Calculated properties

DFT-r2SCAN predicts that CrCo2CuN in P4/mmm (on the lattice of CrCo2PdN) has a theoretical band gap of 0.00 eV.
vdW-DF-cx gives Ag3SbO4 in P-43n a theoretical band gap of 0.00 eV.
DD-RSH-CAM predicts that AgBGeSe4 in I-4 has a theoretical band gap of 2.50 eV.
DFT-HSE06 gives monoclinic Ca$_3$BaGe$_4$O$_{12}$ in Pm, No. 6 (biaxial ε$_∥$ = -1.2%, (100) plane) a theoretical band gap of 3.15 eV.